r2SCAN+U+rVV10 shifted to the HSE06 gap run on Pd2CoO6 (P-31m) finished: refractive index extrapolated to infinite wavelength = 2.98, ε_∞ = 8.85, refractive index at a wavelength of 589 nm = 3.36, birefringence in the long-wavelength limit = 0.736, 589 nm birefringence = 0.896, direct absorption edge (α = 1 μm⁻¹) = 2.61 eV
r2SCAN+rVV10 run on BaAgAmSe3 (Cmcm) finished: Ag 4d projected DOS at the Fermi level (states/eV per Ag atom) = 0.074, Ba 5d projected DOS at the Fermi level (states/eV per Ba atom) = 0.087, Am 6d projected DOS at the Fermi level (states/eV per Am atom) = 0.061, Am 5f projected DOS at the Fermi level (states/eV per Am atom) = 2.13, Se 4p projected DOS at the Fermi level (states/eV per Se atom) = 0.28
r²SCAN run on Rh2RuLaB (P4/mmm) finished: La 5d projected DOS at the Fermi level (states/eV per La atom) = 0.14, La 4f projected DOS at the Fermi level (states/eV per La atom) = 0.017, Ru 4d projected DOS at the Fermi level (states/eV per Ru atom) = 1.11, Rh 4d projected DOS at the Fermi level (states/eV per Rh atom) = 0.94, B 2p projected DOS at the Fermi level (states/eV per B atom) = 0.065
r2SCAN shifted to the HSE06 gap run on Ti3O3N2 (Cmc21) finished: refractive index extrapolated to infinite wavelength = 2.62, ε_∞ = 6.84, refractive index at a wavelength of 589 nm = 2.80, birefringence in the long-wavelength limit = 0.196, 589 nm birefringence = 0.229, ν_d = 11